Relaxed structures from a DFT study of a Si vacancy near the interface of Si4O5N2 on Si(001)

They can include metastable forms and reference structures, such as a clean host or a free molecule. Learned potentials proposed many of the starting structures, and made any amorphous part.

A periodic cell (H6N22O54Si153, charge -3, net moment 1 μB), relaxed in r2SCAN:
235
Lattice="11.5491 0 0 0 11.5491 0 -0.5436 -0.5228 28.8671" pbc="T T T"
O 10.916 7.287 0.111
O 0.436 11.345 0.26
O 3.317 11.326 0.301
Si 9.306 3.826 0.546
Si 10.341 11.415 0.509
O 5.168 6.037 0.592
Si 4.958 11.263 0.633
Si 2.204 3.582 0.674
Si 4.59 7.547 0.652
Si 5.185 3.294 0.833
Si 9.489 7.455 0.991
Si 2.298 7.604 1.035
Si 1.868 11.363 1.119
Si 9.585 1.785 1.801
O 5.597 8.102 1.801
Si 5.495 5.24 2.04
Si 1.819 5.54 2.041
Si 9.589 9.585 1.967
Si 5.506 1.465 2.13
Si 1.863 1.841 2.234
Si 9.411 5.51 2.201
Si 5.577 9.683 2.288
Si 1.858 9.447 2.4
Si 7.609 1.738 3.249
Si 11.379 1.863 3.408
Si 7.426 5.609 3.409
Si 11.424 5.575 3.425
Si 7.656 9.658 3.4
Si 3.684 5.574 3.517
Si 11.374 9.466 3.532
Si 3.727 1.739 3.636
Si 3.739 9.586 3.756
Si 7.544 7.612 4.723
Si 11.405 -0.087 4.807
Si 7.629 -0.048 4.829
Si 7.522 3.66 4.75
Si 11.389 7.507 4.833
Si 3.735 3.7 4.935
Si 11.409 3.715 4.859
Si 3.737 7.529 4.899
Si 3.7 -0.08 5.082
Si 9.52 -0.091 6.218
Si 9.453 3.718 6.175
Si 1.772 7.55 6.211
Si 9.449 7.544 6.162
Si 5.687 7.572 6.209
Si 1.716 -0.101 6.28
Si 5.718 -0.095 6.267
Si 1.776 3.702 6.253
Si 5.681 3.699 6.25
Si 9.495 9.49 7.526
Si 1.771 1.805 7.639
Si 9.511 1.819 7.589
Si 1.785 5.644 7.6
Si 5.686 5.648 7.585
Si 9.477 5.644 7.557
Si 1.758 9.485 7.562
Si 5.674 9.496 7.583
Si 5.691 1.805 7.652
Si -0.145 9.499 8.935
Si 3.698 9.505 8.904
Si 7.606 9.497 8.943
Si -0.139 1.806 8.997
Si 3.723 1.785 8.964
Si 7.625 1.807 9.002
Si -0.147 5.656 8.959
Si 3.735 5.662 8.951
Si 7.594 5.656 8.97
Si 3.705 -0.153 10.313
Si -0.126 -0.144 10.343
Si 7.611 -0.148 10.342
Si -0.117 3.732 10.343
Si 3.73 3.717 10.315
Si -0.118 7.609 10.321
Si 3.703 7.612 10.307
Si 7.612 7.59 10.329
Si 7.628 3.746 10.35
Si 5.641 -0.157 11.644
Si 5.65 7.663 11.627
Si 1.804 -0.163 11.72
Si 9.527 -0.166 11.739
Si 1.808 3.717 11.7
Si 5.673 3.721 11.651
Si 9.549 3.753 11.749
Si 1.793 7.593 11.714
Si 9.54 7.619 11.707
Si 5.614 5.714 12.893
Si 5.63 1.757 12.983
Si 1.782 1.781 13.067
Si 9.481 1.781 13.065
Si 1.815 5.642 13.061
Si 9.681 5.723 13.077
Si 1.856 9.49 13.146
Si 5.689 9.542 13.096
Si 9.556 9.48 13.176
Si 7.6 5.824 14.096
Si 7.513 1.74 14.39
Si -0.165 1.759 14.44
Si 3.744 1.828 14.384
Si 3.768 5.762 14.363
Si 3.813 9.434 14.519
Si 7.602 9.622 14.535
Si 0.026 5.698 14.621
Si -0.042 9.398 14.577
Si 7.327 3.875 15.282
Si 3.688 3.804 15.686
Si 7.57 7.578 15.663
Si -0.189 -0.174 15.827
Si 3.761 -0.086 15.751
Si -0.278 3.643 15.844
Si 3.604 7.517 15.919
Si 7.622 -0.013 16.059
Si 0.26 7.65 16.208
Si 9.043 3.87 16.751
Si 5.628 4.484 16.803
Si 9.575 7.161 16.83
Si 5.697 6.845 16.909
Si 1.792 -0.263 16.956
H 1.853 1.811 16.989
Si 1.776 3.337 16.969
Si 5.553 -0.027 17.276
N 9.217 5.463 17.368
Si 9.646 -0.078 17.49
O 8.284 2.796 17.826
O 0.929 8.042 17.761
O 5.297 10.117 18.155
N 5.608 1.337 18.44
O 6.012 3.961 18.36
O 6.147 6.975 18.512
N 9.695 7.583 18.543
O 9.414 10.188 18.48
O 10.148 1.077 18.58
Si 6.861 2.603 18.612
O 2.004 3.738 18.555
Si 9.548 5.937 18.94
Si 1.765 -0.048 19.244
Si 1.52 8.405 19.237
O 3.162 8.684 19.222
O 10.928 5.235 19.431
Si 4.263 9.883 19.407
Si 9.294 8.915 19.479
N 3.472 -0.123 19.594
Si 4.479 1.278 19.784
N 0.986 1.499 19.887
Si 7.014 7.021 19.87
N 1.008 10.005 19.882
Si 10.816 1.321 20.046
Si 1.884 3.037 20.015
N 7.693 8.619 20.029
O 7.344 2.294 20.125
N 8.329 5.842 20.115
O 1.145 7.091 20.248
N 3.43 2.502 20.583
Si 0.336 5.681 20.657
O 5.227 9.575 20.694
O 7.409 -0.363 20.779
O 10.259 9.062 20.833
O 10.101 2.509 20.903
O 1.276 4.323 20.921
H 6.04 6.801 20.942
O 10.578 0.03 20.988
Si 6.828 9.688 21.017
Si -0.146 10.195 21.139
Si 6.976 1.143 21.225
N 5.297 1.112 21.353
Si 8.939 5.624 21.699
N 10.694 5.888 21.953
H 2.819 0.516 22.095
Si 3.815 1.589 22.068
O 8.572 4.141 22.247
Si 9.194 2.65 22.259
O 7.954 1.599 22.436
O 8.053 6.696 22.537
O 7.12 9.253 22.572
O 0.603 10.335 22.599
Si 7.154 7.799 23.289
O 5.587 7.346 23.374
O 3.906 2.038 23.639
O 10.109 2.44 23.569
H 1.299 4.84 23.631
Si 10.925 6.18 23.644
O 10.762 7.768 23.999
Si 1.01 10.866 24.102
H 7.033 4.406 24.307
N 0.824 5.48 24.255
O 3.202 8.077 24.328
O 2.507 -0.085 24.373
O 9.624 5.559 24.417
O 0.03 0.526 24.529
Si 4.676 7.496 24.699
Si 3.568 1.032 24.913
Si 10.489 1.648 24.919
N 7.798 7.764 24.882
N 7.082 4.969 25.144
N 0.861 9.472 25.085
Si 8.36 6.103 25.283
Si 10.884 8.749 25.292
O 4.912 0.272 25.403
O 4.566 6.025 25.408
O 9.771 9.91 25.41
Si 2.171 8.491 25.534
O 9.228 0.912 25.62
N 5.353 8.631 25.801
O -0.48 2.739 25.95
Si 1.323 5.535 25.916
Si 7.036 8.84 26.012
N 7.266 10.561 26.014
O 3.023 1.938 26.136
Si 5.721 5.144 26.172
O 1.795 7.058 26.195
O 2.452 4.448 26.335
Si 8.899 11.005 26.253
Si 5.923 -0.075 26.648
O 2.933 9.373 26.641
O 10.876 7.89 26.654
N 5.087 3.67 26.78
N 8.852 6.167 26.904
Si 3.389 3.289 27.005
N -0.021 5.236 26.951
Si 4.433 9.11 27.166
O 6.483 1.306 27.284
Si -0.394 3.593 27.322
O 6.294 6.035 27.411
Si 10.446 6.498 27.381
O 7.442 8.383 27.522
O 9.241 10.978 27.836
Si 6.064 2.754 27.937
Si 7.628 6.803 27.939
N 5.087 10.544 27.864
O 0.722 2.862 28.214
O 9.848 3.55 28.229
O 4.365 7.882 28.193
O 7.421 3.452 28.467
H 1.22 7.332 28.551
N 3.186 3.01 28.715

A periodic cell (H6N22O54Si153, charge -3, net moment 1 μB), relaxed in r2SCAN:
235
Lattice="11.5491 0 0 0 11.5491 0 -0.5436 -0.5228 28.8671" pbc="T T T"
O 10.914 7.281 0.117
O 0.427 11.339 0.275
O 3.315 11.317 0.312
Si 9.306 3.824 0.544
Si 10.332 11.408 0.512
O 5.164 6.028 0.594
Si 4.958 11.256 0.632
Si 2.2 3.571 0.669
Si 4.588 7.539 0.653
Si 5.18 3.286 0.827
Si 9.485 7.446 0.991
Si 2.295 7.59 1.035
Si 1.864 11.352 1.125
Si 9.583 1.781 1.804
O 5.592 8.089 1.809
Si 5.491 5.23 2.039
Si 1.819 5.526 2.044
Si 9.584 9.574 1.97
Si 5.503 1.459 2.13
Si 1.86 1.831 2.235
Si 9.41 5.503 2.205
Si 5.572 9.672 2.288
Si 1.851 9.431 2.399
Si 7.606 1.724 3.254
Si 11.376 1.853 3.413
Si 7.423 5.594 3.413
Si 11.423 5.56 3.432
Si 7.65 9.644 3.402
Si 3.683 5.558 3.523
Si 11.37 9.451 3.533
Si 3.724 1.723 3.638
Si 3.732 9.568 3.755
Si 7.538 7.597 4.724
Si 7.622 -0.064 4.828
Si 7.524 3.645 4.753
Si 11.385 7.493 4.836
Si 11.399 11.448 4.804
Si 3.737 3.681 4.939
Si 11.409 3.701 4.866
Si 3.735 7.513 4.899
Si 3.691 11.451 5.077
Si 9.514 -0.108 6.215
Si 9.452 3.701 6.181
Si 1.77 7.533 6.212
Si 9.443 7.53 6.167
Si 5.683 7.551 6.212
Si 1.777 3.682 6.258
Si 5.684 3.671 6.257
Si 1.71 11.431 6.278
Si 5.709 11.429 6.259
Si 9.487 9.478 7.534
Si 1.771 1.78 7.642
Si 9.508 1.796 7.592
Si 1.784 5.626 7.605
Si 5.689 5.626 7.591
Si 9.469 5.627 7.565
Si 1.75 9.471 7.564
Si 5.666 9.477 7.584
Si 5.689 1.766 7.652
Si -0.151 9.482 8.938
Si 3.692 9.488 8.905
Si 7.592 9.485 8.947
Si -0.139 1.778 8.997
Si 3.724 1.75 8.966
Si 7.623 1.766 9.003
Si -0.151 5.635 8.961
Si 3.736 5.637 8.954
Si 7.59 5.636 8.984
Si 3.7 -0.182 10.329
Si -0.124 3.701 10.334
Si 3.729 3.683 10.306
Si 7.607 3.704 10.338
Si -0.123 7.588 10.32
Si 3.703 7.596 10.303
Si 7.609 7.583 10.332
Si -0.125 -0.167 10.355
Si 7.611 -0.174 10.369
Si 5.647 7.666 11.631
Si 1.799 -0.197 11.747
Si 5.633 -0.148 11.671
Si 1.808 3.678 11.686
Si 5.66 3.708 11.657
Si 9.524 3.691 11.712
Si 1.791 7.562 11.711
Si 9.537 7.596 11.713
Si 9.539 11.33 11.771
Si 5.603 5.713 12.885
Si 5.579 1.772 13.03
Si 1.794 5.599 13.034
Si 9.646 5.653 13.008
Si 9.465 1.744 13.063
Si 1.762 1.757 13.081
Si 5.713 9.544 13.109
Si 1.846 9.444 13.171
Si 9.632 9.423 13.237
Si 7.594 5.791 14.075
Si 3.753 5.766 14.333
Si -0.188 1.68 14.443
Si 7.495 1.723 14.388
Si 3.683 1.886 14.457
Si -0.049 5.588 14.517
Si 3.826 9.451 14.508
Si 7.643 9.589 14.541
Si 0.03 9.196 14.702
Si 7.28 3.858 15.282
Si 7.677 7.534 15.656
Si -0.17 -0.272 15.811
Si 3.752 -0.078 15.758
Si -0.297 3.563 15.829
Si 3.519 3.907 15.766
Si 3.65 7.54 15.894
Si 7.633 -0.03 16.058
Si 0.518 7.278 16.339
Si 9.03 3.834 16.719
Si 5.566 4.481 16.78
Si 9.734 7.055 16.804
Si 5.757 6.843 16.883
Si 1.763 0.231 16.966
H 1.779 1.726 16.994
Si 1.527 4.488 17.065
Si 5.558 -0.03 17.27
N 9.226 5.404 17.381
Si 9.674 -0.096 17.478
O 8.264 2.755 17.795
O 1.026 8.111 17.801
O 5.302 10.12 18.158
O 5.995 3.963 18.333
N 5.607 1.337 18.427
O 1.943 3.714 18.51
O 6.173 6.976 18.495
N 9.727 7.549 18.516
O 9.444 10.169 18.464
O 10.169 1.063 18.569
Si 6.848 2.609 18.592
Si 9.546 5.912 18.94
Si 1.771 -0.029 19.275
Si 1.566 8.408 19.288
O 3.205 8.688 19.282
Si 9.33 8.887 19.447
Si 4.291 9.897 19.431
O 10.92 5.222 19.467
N 3.482 -0.118 19.6
Si 4.476 1.294 19.766
N 0.984 1.501 19.928
Si 7.028 7.034 19.858
N 1.041 10.017 19.899
Si 10.816 1.314 20.045
Si 1.87 3.054 19.976
N 7.725 8.625 20.014
O 7.328 2.319 20.114
N 8.331 5.849 20.121
O 1.162 7.091 20.286
N 3.427 2.521 20.546
Si 0.342 5.684 20.676
O 5.269 9.597 20.706
O 7.426 -0.339 20.772
O 10.29 9.041 20.809
O 10.085 2.497 20.898
O 1.285 4.329 20.928
H 6.048 6.834 20.93
O 10.57 0.016 20.981
Si 6.872 9.702 21.006
Si -0.14 10.192 21.131
Si 6.968 1.163 21.21
N 5.289 1.13 21.34
Si 8.945 5.628 21.7
Si 3.805 1.615 22.042
N 10.696 5.894 21.968
H 2.797 0.553 22.083
Si 9.186 2.651 22.254
O 8.58 4.147 22.252
O 7.936 1.616 22.433
O 8.057 6.69 22.553
O 7.164 9.26 22.564
O 0.592 10.331 22.603
Si 7.168 7.811 23.285
O 5.594 7.373 23.371
O 3.906 2.047 23.625
O 10.101 2.433 23.566
H 1.309 4.855 23.63
Si 10.926 6.181 23.652
O 10.76 7.768 24.016
Si 1.008 10.867 24.098
H 7.037 4.412 24.305
N 0.827 5.481 24.262
O 3.203 8.082 24.331
O 2.507 -0.082 24.364
O 9.632 5.558 24.435
O 0.029 0.526 24.537
Si 4.68 7.504 24.694
Si 3.568 1.039 24.894
Si 10.487 1.648 24.915
N 7.8 7.768 24.887
N 7.085 4.97 25.147
N 0.862 9.477 25.091
Si 8.362 6.108 25.283
Si 10.886 8.753 25.302
O 4.909 0.278 25.401
O 4.571 6.03 25.399
O 9.771 9.911 25.423
Si 2.171 8.494 25.535
O 9.228 0.916 25.629
N 5.353 8.632 25.807
O -0.483 2.743 25.947
Si 1.324 5.538 25.919
Si 7.037 8.841 26.015
N 7.264 10.563 26.018
O 3.024 1.944 26.123
Si 5.722 5.147 26.168
O 1.797 7.061 26.201
O 2.453 4.454 26.346
Si 8.897 11.008 26.256
Si 5.918 -0.073 26.644
O 2.933 9.372 26.648
O 10.878 7.896 26.669
N 5.086 3.674 26.782
N 8.851 6.17 26.909
Si 3.389 3.288 26.998
N -0.021 5.238 26.956
Si 4.432 9.109 27.168
O 6.479 1.306 27.286
Si -0.398 3.594 27.317
O 6.29 6.035 27.413
Si 10.445 6.5 27.384
O 7.438 8.385 27.529
O 9.233 10.979 27.843
Si 6.061 2.755 27.933
Si 7.624 6.803 27.938
N 5.085 10.545 27.866
O 0.71 2.857 28.217
O 9.843 3.549 28.226
O 4.365 7.885 28.203
O 7.414 3.449 28.479
H 1.219 7.306 28.548
N 3.182 2.999 28.71

A periodic cell (H6N22O54Si153, charge -2), relaxed in r2SCAN:
235
Lattice="11.5491 0 0 0 11.5491 0 -0.5436 -0.5228 28.8671" pbc="T T T"
O 10.919 7.283 0.113
O 0.429 11.347 0.286
O 3.32 11.322 0.316
Si 9.311 3.826 0.548
Si 10.333 11.409 0.512
O 5.169 6.032 0.598
Si 4.962 11.256 0.633
Si 2.203 3.576 0.673
Si 4.593 7.543 0.657
Si 5.187 3.29 0.832
Si 9.491 7.448 0.987
Si 2.3 7.599 1.036
Si 1.869 11.359 1.129
Si 9.588 1.785 1.809
O 5.595 8.091 1.817
Si 5.496 5.237 2.044
Si 1.823 5.536 2.044
Si 9.588 9.575 1.971
Si 5.506 1.463 2.136
Si 1.866 1.837 2.241
Si 9.414 5.509 2.205
Si 5.573 9.675 2.292
Si 1.857 9.439 2.403
Si 7.61 1.73 3.263
Si 11.382 1.862 3.416
Si 7.428 5.604 3.413
Si 11.428 5.568 3.431
Si 7.653 9.656 3.405
Si 3.685 5.569 3.523
Si 11.374 9.461 3.532
Si 3.728 1.733 3.645
Si 3.736 9.581 3.761
Si 7.541 7.608 4.721
Si 7.625 -0.054 4.837
Si 7.53 3.658 4.754
Si 11.392 7.502 4.831
Si 11.404 11.457 4.806
Si 3.741 3.695 4.941
Si 11.414 3.711 4.867
Si 3.74 7.523 4.899
Si 3.695 -0.085 5.085
Si 9.521 -0.096 6.218
Si 9.458 3.714 6.179
Si 1.774 7.545 6.21
Si 9.45 7.539 6.157
Si 5.688 7.566 6.21
Si 1.712 -0.102 6.283
Si 5.712 -0.099 6.271
Si 1.78 3.697 6.257
Si 5.688 3.692 6.253
Si 9.496 9.484 7.527
Si 1.771 1.801 7.644
Si 9.512 1.812 7.59
Si 1.788 5.641 7.605
Si 5.694 5.644 7.592
Si 9.474 5.641 7.559
Si 1.754 9.483 7.562
Si 5.672 9.49 7.583
Si 5.693 1.798 7.655
Si -0.146 9.492 8.938
Si 3.696 9.502 8.902
Si 7.605 9.491 8.941
Si -0.14 1.804 9
Si 3.724 1.782 8.966
Si 7.629 1.8 9.004
Si -0.148 5.653 8.959
Si 3.739 5.657 8.956
Si 7.597 5.655 8.98
Si -0.127 -0.15 10.342
Si 3.706 -0.157 10.31
Si 7.612 -0.156 10.342
Si -0.123 3.73 10.343
Si 3.732 3.713 10.317
Si -0.119 7.603 10.323
Si 3.702 7.612 10.306
Si 7.612 7.592 10.334
Si 7.628 3.739 10.353
Si 5.641 -0.165 11.641
Si 5.649 7.664 11.626
Si 1.807 -0.17 11.715
Si 9.526 -0.171 11.743
Si 1.804 3.715 11.696
Si 5.674 3.718 11.654
Si 1.792 7.584 11.719
Si 9.539 7.623 11.709
Si 9.546 3.756 11.75
Si 5.616 5.713 12.892
Si 5.631 1.75 12.978
Si 1.778 1.775 13.061
Si 9.469 1.782 13.059
Si 1.818 5.633 13.067
Si 9.681 5.727 13.074
Si 1.857 9.485 13.145
Si 5.687 9.538 13.099
Si 9.56 9.482 13.189
Si 7.601 5.822 14.096
Si 7.508 1.736 14.392
Si -0.174 1.755 14.425
Si 3.74 1.805 14.373
Si 3.775 5.745 14.367
Si 3.807 9.409 14.523
Si 7.599 9.616 14.54
Si 0.028 5.694 14.623
Si -0.031 9.398 14.589
Si 7.314 3.872 15.28
Si 3.697 3.781 15.681
Si 7.56 7.572 15.667
Si -0.203 -0.169 15.828
Si 3.765 -0.108 15.752
Si 11.247 3.635 15.838
Si 3.587 7.497 15.925
Si 7.619 -0.017 16.061
Si 0.256 7.649 16.208
Si 9.025 3.864 16.754
Si 5.62 4.478 16.81
Si 9.569 7.151 16.831
H 1.805 1.76 16.937
Si 1.757 3.385 16.939
Si 5.686 6.838 16.919
Si 1.786 0.021 16.952
Si 5.555 -0.032 17.284
N 9.209 5.455 17.368
Si 9.638 -0.08 17.499
O 0.929 8.093 17.741
O 8.28 2.782 17.824
O 5.299 10.11 18.157
N 5.605 1.331 18.442
O 6.012 3.954 18.362
O 2.012 3.675 18.534
O 6.145 6.97 18.517
N 9.696 7.575 18.541
O 9.414 10.18 18.479
O 10.154 1.073 18.583
Si 6.859 2.595 18.617
Si 9.545 5.929 18.94
Si 1.518 8.408 19.231
O 3.158 8.688 19.206
Si 1.768 -0.047 19.27
O 10.927 5.227 19.423
Si 4.267 9.876 19.411
Si 9.294 8.906 19.48
N 3.475 -0.131 19.596
Si 4.481 1.272 19.791
N 0.982 1.486 19.907
Si 7.013 7.014 19.876
N 1.007 10.008 19.874
Si 1.885 3.021 20.019
N 7.695 8.612 20.03
Si 10.809 1.313 20.057
O 7.345 2.285 20.127
N 8.329 5.835 20.116
O 1.141 7.088 20.226
N 3.43 2.493 20.586
Si 0.333 5.677 20.649
O 5.229 9.565 20.696
O 7.409 -0.369 20.78
O 10.268 9.049 20.827
O 10.099 2.503 20.909
O 1.283 4.322 20.898
H 6.039 6.795 20.948
O 10.568 0.017 20.991
Si 6.83 9.682 21.02
Si -0.147 10.188 21.141
Si 6.978 1.135 21.23
N 5.298 1.107 21.357
Si 8.94 5.619 21.702
N 10.699 5.881 21.95
H 2.822 0.51 22.101
Si 3.818 1.584 22.076
Si 9.192 2.647 22.267
O 8.572 4.137 22.251
O 7.954 1.594 22.441
O 8.057 6.694 22.537
O 7.123 9.248 22.575
O 0.61 10.33 22.594
Si 7.157 7.795 23.293
O 5.59 7.341 23.378
O 3.908 2.033 23.646
O 10.109 2.437 23.574
H 1.303 4.833 23.635
Si 10.929 6.175 23.643
O 10.765 7.763 23.999
Si 1.013 10.86 24.102
H 7.032 4.402 24.308
N 0.827 5.474 24.257
O 3.205 8.073 24.332
O 2.508 -0.09 24.378
O 9.627 5.554 24.416
O 0.029 0.519 24.526
Si 4.678 7.49 24.702
Si 3.569 1.026 24.919
Si 10.491 1.641 24.921
N 7.801 7.757 24.886
N 7.085 4.962 25.148
N 0.863 9.467 25.086
Si 8.364 6.096 25.283
Si 10.886 8.743 25.292
O 4.914 0.268 25.41
O 4.567 6.02 25.412
O 9.773 9.903 25.415
Si 2.173 8.486 25.536
O 9.23 0.907 25.625
N 5.355 8.623 25.807
Si 1.326 5.53 25.918
O -0.478 2.731 25.955
Si 7.039 8.833 26.015
N 7.268 10.555 26.02
O 3.026 1.931 26.144
Si 5.723 5.139 26.174
O 1.797 7.053 26.199
O 2.454 4.442 26.342
Si 8.902 10.999 26.254
O 2.934 9.365 26.648
Si 5.927 -0.08 26.652
O 10.878 7.883 26.655
N 5.088 3.665 26.787
N 8.855 6.158 26.906
Si 3.391 3.284 27.007
N -0.018 5.229 26.956
Si 4.435 9.105 27.169
O 6.485 1.3 27.294
Si -0.392 3.588 27.322
O 6.295 6.026 27.417
Si 10.449 6.492 27.381
O 7.445 8.377 27.527
O 9.242 10.973 27.841
Si 6.067 2.749 27.937
Si 7.63 6.795 27.937
N 5.089 10.539 27.869
O 0.716 2.852 28.223
O 9.851 3.55 28.235
O 4.372 7.883 28.206
O 7.419 3.446 28.484
H 1.223 7.318 28.549
N 3.186 3.005 28.721

A periodic cell (H6N22O54Si153, charge -1, net moment 1 μB), relaxed in r2SCAN:
235
Lattice="11.5491 0 0 0 11.5491 0 -0.5436 -0.5228 28.8671" pbc="T T T"
O 10.923 7.281 0.111
O 3.322 11.327 0.335
O 0.421 11.357 0.314
Si 9.316 3.83 0.543
Si 10.324 11.409 0.513
O 5.167 6.033 0.604
Si 4.966 11.255 0.631
Si 2.201 3.576 0.674
Si 4.596 7.546 0.663
Si 5.186 3.29 0.828
Si 9.494 7.446 0.977
Si 2.299 7.601 1.036
Si 1.869 11.362 1.14
Si 9.591 1.791 1.816
O 5.587 8.085 1.839
Si 5.495 5.238 2.045
Si 1.828 5.539 2.05
Si 9.589 9.57 1.971
Si 5.506 1.466 2.14
Si 9.421 5.513 2.206
Si 1.87 1.838 2.255
Si 5.569 9.674 2.298
Si 1.855 9.438 2.406
Si 7.612 1.73 3.275
Si 11.383 1.866 3.427
Si 7.432 5.602 3.414
Si 11.432 5.567 3.438
Si 7.652 9.657 3.407
Si 3.69 5.569 3.533
Si 11.373 9.461 3.534
Si 3.732 1.731 3.657
Si 3.732 9.581 3.767
Si 7.54 7.608 4.717
Si 7.622 -0.056 4.84
Si 7.537 3.659 4.754
Si 11.395 7.504 4.83
Si 11.402 11.458 4.806
Si 3.745 3.694 4.948
Si 11.417 3.713 4.875
Si 3.743 7.524 4.901
Si 3.692 -0.087 5.091
Si 9.52 -0.09 6.219
Si 9.459 3.715 6.185
Si 1.776 7.544 6.209
Si 9.45 7.541 6.155
Si 5.689 7.565 6.212
Si 1.709 -0.098 6.285
Si 5.712 -0.101 6.274
Si 1.784 3.696 6.262
Si 5.694 3.684 6.255
Si 9.496 9.487 7.53
Si 9.511 1.813 7.6
Si 1.79 5.643 7.608
Si 5.701 5.642 7.595
Si 9.469 5.645 7.567
Si 1.753 9.485 7.563
Si 5.675 9.488 7.59
Si 1.769 1.8 7.651
Si 5.695 1.793 7.664
Si -0.145 9.495 8.936
Si 3.695 9.506 8.901
Si 7.607 9.493 8.945
Si -0.139 1.804 9.006
Si 3.723 1.783 8.971
Si 7.63 1.795 9.015
Si -0.148 5.655 8.962
Si 3.742 5.654 8.952
Si 7.597 5.653 8.99
Si -0.124 -0.15 10.346
Si 3.705 -0.155 10.314
Si -0.125 3.729 10.344
Si 3.728 3.714 10.319
Si -0.118 7.606 10.321
Si 3.708 7.614 10.298
Si 7.615 7.595 10.337
Si 7.612 -0.159 10.354
Si 7.626 3.735 10.357
Si 5.649 7.675 11.633
Si 1.806 -0.165 11.726
Si 5.636 -0.152 11.656
Si 1.802 3.714 11.703
Si 5.67 3.719 11.657
Si 9.542 3.748 11.747
Si 1.796 7.582 11.712
Si 9.544 7.619 11.718
Si 9.533 -0.172 11.753
Si 5.622 5.72 12.885
Si 5.613 1.764 13
Si 1.769 1.778 13.074
Si 9.473 1.782 13.065
Si 1.816 5.635 13.064
Si 9.679 5.715 13.07
Si 1.862 9.481 13.145
Si 5.684 9.55 13.11
Si 9.566 9.477 13.2
Si 7.602 5.821 14.092
Si 3.78 5.746 14.346
Si -0.18 1.738 14.441
Si 7.507 1.734 14.388
Si 3.721 1.822 14.404
Si 3.805 9.422 14.529
Si 7.603 9.625 14.541
Si 0.017 5.67 14.612
Si -0.022 9.379 14.59
Si 7.319 3.87 15.276
Si 3.655 3.815 15.7
Si 7.573 7.575 15.659
Si -0.196 -0.186 15.828
Si 3.751 -0.1 15.758
Si -0.276 3.609 15.861
Si 3.615 7.494 15.912
Si 7.618 -0.008 16.068
Si 0.257 7.61 16.204
Si 9.036 3.863 16.747
Si 5.618 4.475 16.796
Si 9.574 7.145 16.836
Si 5.706 6.838 16.915
Si 1.766 0.221 16.962
H 1.799 1.72 16.96
Si 1.722 4.138 17.017
Si 5.547 -0.023 17.282
N 9.206 5.455 17.363
Si 9.645 -0.082 17.505
O 0.946 8.11 17.708
O 8.275 2.781 17.81
O 5.291 10.112 18.141
O 6.009 3.956 18.346
N 5.601 1.334 18.441
O 2.075 3.582 18.523
O 6.15 6.966 18.511
N 9.703 7.57 18.539
O 9.412 10.171 18.471
O 10.16 1.069 18.585
Si 6.857 2.597 18.613
Si 9.541 5.924 18.939
Si 1.517 8.407 19.213
O 3.156 8.692 19.181
Si 1.761 -0.04 19.275
O 10.92 5.215 19.419
Si 4.265 9.878 19.402
Si 9.297 8.902 19.48
N 3.472 -0.131 19.592
Si 4.479 1.271 19.796
N 0.98 1.478 19.939
Si 7.012 7.013 19.877
N 1.004 10.004 19.857
Si 1.892 3.004 20.021
N 7.697 8.609 20.026
Si 10.809 1.307 20.067
O 7.344 2.288 20.121
N 8.326 5.833 20.114
O 1.135 7.084 20.198
N 3.433 2.483 20.604
Si 0.333 5.673 20.64
O 5.231 9.562 20.681
O 7.415 -0.37 20.768
O 10.273 9.039 20.823
O 10.095 2.498 20.914
O 1.285 4.322 20.877
H 6.033 6.796 20.944
O 10.561 0.005 20.99
Si 6.832 9.683 21.013
Si -0.143 10.181 21.134
Si 6.981 1.134 21.224
N 5.304 1.097 21.356
Si 8.94 5.617 21.7
N 10.701 5.881 21.945
H 2.842 0.487 22.112
Si 3.826 1.571 22.083
Si 9.189 2.647 22.269
O 8.571 4.138 22.252
O 7.954 1.592 22.439
O 8.058 6.694 22.537
O 7.121 9.249 22.568
O 0.621 10.321 22.585
Si 7.158 7.797 23.288
O 5.591 7.342 23.38
O 10.103 2.443 23.581
H 1.318 4.849 23.629
Si 10.931 6.175 23.638
O 3.913 2.028 23.653
O 10.763 7.763 23.997
Si 1.015 10.855 24.094
H 7.028 4.405 24.308
N 0.828 5.473 24.257
O 3.206 8.075 24.338
O 2.507 -0.094 24.387
O 9.631 5.555 24.417
O 0.024 0.511 24.511
Si 4.678 7.491 24.702
Si 3.568 1.022 24.922
Si 10.495 1.637 24.917
N 7.802 7.759 24.884
N 0.864 9.466 25.086
N 7.086 4.961 25.15
Si 8.365 6.097 25.278
Si 10.887 8.742 25.289
O 4.913 0.266 25.42
O 4.567 6.021 25.416
O 9.773 9.9 25.422
Si 2.172 8.485 25.54
O 9.236 0.908 25.634
N 5.357 8.623 25.812
Si 1.326 5.53 25.915
O -0.461 2.717 25.957
Si 7.041 8.834 26.014
N 7.269 10.556 26.026
O 3.028 1.927 26.153
Si 5.723 5.141 26.173
O 1.799 7.051 26.206
O 2.451 4.441 26.35
Si 8.904 11 26.254
Si 5.929 -0.078 26.654
O 10.88 7.881 26.654
O 2.932 9.359 26.661
N 5.088 3.667 26.792
N 8.854 6.156 26.905
Si 3.391 3.283 27.005
N -0.018 5.226 26.956
Si 4.436 9.105 27.17
O 6.488 1.3 27.306
Si -0.393 3.584 27.316
O 6.292 6.023 27.424
Si 10.449 6.49 27.375
O 7.446 8.377 27.529
O 9.239 10.975 27.846
Si 6.067 2.751 27.935
Si 7.628 6.795 27.93
N 5.09 10.541 27.876
O 0.697 2.849 28.244
O 9.84 3.545 28.221
O 4.383 7.894 28.223
O 7.407 3.448 28.513
H 1.224 7.311 28.549
N 3.182 3.005 28.727
